Computed values

formula  symmetry  functional  CBM effective mass [m_0]
MgHg$_{2}$BeZn$_{2}$S$_{6}$  Cm  DFT (PBEsol)  0.17